{"compound": "AlIn3P2As2", "space_group": "R3m", "system": "-1.5% [1-100] uniaxial strain", "method": "PET-MAD-S 1.6 (machine-learned potential)", "volume [Å³/atom]": 25.5}